Calculated properties

Crystal, Theory, Remark, κ_AF at 300 K [W/(m·K)], Thermal diffusivity (300 K) [mm²/s]
amorphous boron zinc silicon oxide (B₀.₄₂Zn₀.₄Si₀.₁₈O₁.₃₉), r²SCAN+rVV10, a learned potential made the glass; this method failed its lab check; its conductivities tend to be low, 0.644, 0.291
a-Zr-Ta-O (cation ratio Zr:Ta = 89:11), r²SCAN+rVV10, a learned potential made the glass; this method failed its lab check; its conductivities tend to be low, 1.00, 0.396
amorphous Nb62Ti20Si7Te11 oxide, r²SCAN+rVV10, a learned potential made the glass; this method failed its lab check; its conductivities tend to be low, 0.785, 0.363
"a-As-Se-In-Ge (32 at.% Se, 10 at.% In and 8 at.% Ge, balance As)", r²SCAN+rVV10, a learned potential made the glass; this method failed its lab check; its conductivities tend to be low, 0.176, 0.120
amorphous Al59Ge41 oxide, r²SCAN+rVV10, a learned potential made the glass; this method failed its lab check; its conductivities tend to be low, 0.970, 0.415
"a-SiBaAlON (14.9 at.% Si, 14.1 at.% Ba, 13.6 at.% Al, 43.6 at.% O and 13.8 at.% N)", r²SCAN+rVV10, a learned potential made the glass; this method failed its lab check; its conductivities tend to be low, 0.618, 0.334
amorphous silicon germanium magnesium oxide (Si₀.₅₆Ge₀.₂₄Mg₀.₂O₁.₈), r²SCAN+rVV10, a learned potential made the glass; this method failed its lab check; its conductivities tend to be low, 0.818, 0.424
amorphous Ge45Se55, r²SCAN+rVV10, a learned potential made the glass; this method failed its lab check; its conductivities tend to be low, 0.196, 0.136
a-ZTO (Zn:Sn = 67:33), r²SCAN+rVV10, a learned potential made the glass; this method failed its lab check; its conductivities tend to be low, 0.815, 0.304
"a-AlSiON (25.6 at.% Al, 13.8 at.% Si, 49.7 at.% O and 10.9 at.% N)", r²SCAN+rVV10, a learned potential made the glass; this method failed its lab check; its conductivities tend to be low, 1.28, 0.566
amorphous Zn38Sn33In29 oxide, r²SCAN+rVV10, a learned potential made the glass; this method failed its lab check; its conductivities tend to be low, 0.802, 0.311
amorphous Si62Sr38 oxynitride with 37% N, r²SCAN+rVV10, a learned potential made the glass; this method failed its lab check; its conductivities tend to be low, 0.686, 0.352
amorphous Zr83Hf17 oxide, r²SCAN+rVV10, a learned potential made the glass; this method failed its lab check; its conductivities tend to be low, 0.964, 0.384
"a-As-Se-Sb-Si (30 at.% Se, 17 at.% Sb and 9 at.% Si, balance As)", r²SCAN+rVV10, a learned potential made the glass; this method failed its lab check; its conductivities tend to be low, 0.148, 0.107
amorphous titanium tantalum niobium oxide (Ti₀.₆₁Ta₀.₃₃Nb₀.₀₆O₂.₁₉₅), r²SCAN+rVV10, a learned potential made the glass; this method failed its lab check; its conductivities tend to be low, 0.918, 0.376
a-SiC (mass density 2.539 g cm⁻³), r²SCAN+rVV10, a learned potential made the glass; the glass is under strong stress; this method failed its lab check; its conductivities tend to be low, 1.27, 0.645
a-Pb₂₇.₃O₅₄.₅Ga₁₈.₂, r²SCAN+rVV10, a learned potential made the glass; this method failed its lab check; its conductivities tend to be low, 0.352, 0.185
a-Si₂N₂O, r²SCAN+rVV10, a learned potential made the glass; this method failed its lab check; its conductivities tend to be low, 1.26, 0.631
"a-SiMgON (30.3 at.% Si, 13.6 at.% Mg, 20.2 at.% O and 35.9 at.% N)", r²SCAN+rVV10, a learned potential made the glass; this method failed its lab check; its conductivities tend to be low, 1.24, 0.570
"an amorphous solid of 55.4% SiO2, 44.6% CaO by moles", r²SCAN+rVV10, a learned potential made the glass; this method failed its lab check; its conductivities tend to be low, 0.821, 0.405
amorphous Zn38Sn37In25 oxide, r²SCAN+rVV10, a learned potential made the glass; this method failed its lab check; its conductivities tend to be low, 0.792, 0.307
amorphous 21.9In₂O₃-43.8ZnO-20.3Ga₂O₃-14.1Al₂O₃ (mol%), r²SCAN+rVV10, a learned potential made the glass; this method failed its lab check; its conductivities tend to be low, 0.783, 0.307
amorphous indium gallium germanium oxide (In₀.₅₉Ga₀.₃Ge₀.₁₁O₁.₅₅₅), r²SCAN+rVV10, a learned potential made the glass; this method failed its lab check; its conductivities tend to be low, 0.768, 0.309
a-AsTe₃Se₆, r²SCAN+rVV10, a learned potential made the glass; this method failed its lab check; its conductivities tend to be low, 0.136, 0.109
glassy SiO2-CaO-Na2O-MgO (molar ratio 70.5:10.4:13.2:5.9), r²SCAN+rVV10, a learned potential made the glass; this method failed its lab check; its conductivities tend to be low, 0.818, 0.422
"a-Se-Ge-Ga (23 at.% Ge and 17 at.% Ga, balance Se)", r²SCAN+rVV10, a learned potential made the glass; this method failed its lab check; its conductivities tend to be low, 0.199, 0.139
amorphous Ta59Y22La19 oxide, r²SCAN+rVV10, a learned potential made the glass; this method failed its lab check; its conductivities tend to be low, 0.702, 0.310
amorphous titanium hafnium zirconium niobium oxide (Ti₀.₃₉Hf₀.₃₁Zr₀.₁₉Nb₀.₁₁O₂.₀₅₅), r²SCAN+rVV10, a learned potential made the glass; this method failed its lab check; its conductivities tend to be low, 0.926, 0.363
amorphous silicon boron phosphorus oxide (Si₀.₄₄B₀.₃₇P₀.₁₉O₁.₉₁), r²SCAN+rVV10, a learned potential made the glass; this method failed its lab check; its conductivities tend to be low, 0.685, 0.418
"a-Si₀.₆₁₈B₀.₃₂₆C₀.₀₅₆:H (11 at.% H, mass density 2.268 g cm⁻³)", r²SCAN+rVV10, a learned potential made the glass; this method failed its lab check; its conductivities tend to be low, 0.700, 0.367
a-SiC₉.₄₄₄N₀.₆₆₇ (mass density 3.176 g cm⁻³), r²SCAN+rVV10, a learned potential made the glass; the glass is under strong stress; this method failed its lab check; its conductivities tend to be low, 1.82, 0.854
amorphous zirconium aluminum oxide (Zr₀.₅₃Al₀.₄₇O₁.₇₆₅), r²SCAN+rVV10, a learned potential made the glass; this method failed its lab check; its conductivities tend to be low, 1.11, 0.440